## Cu5YSi3 [Pnma]
r²SCAN results
density: 6.49 g/cm³
energy above competing phases: 57 meV/atom
cohesive energy: 4.50 eV/atom
states at Fermi level: 0.24 per eV per atom